Simulation summary

[HSE06-D3(BJ)//r2SCAN+rVV10] fluorinated α-Al2O3 (0001) surface with an F coverage of 15.3 nm⁻², reaction Al(CH3)2* + F* + Al(CH3)3(g) → Al(CH3)3* + AlF(CH3)2(g) at a top Al atom (originally bonded to 3 O and 3 F), lateral cell area of 1.37 nm² (remark: not checked against measurements): reaction energy for uptake of the ligand = 1.53 eV
[r2SCAN-D4//ωB97X-D3(BJ)] gas-phase electron-impact reaction e + Co(OAc) → Co + OAc⁺ + 2e with rearrangement of the cation (remark: not checked against measurements): thermochemical threshold Eth(0 K) = 11.55 eV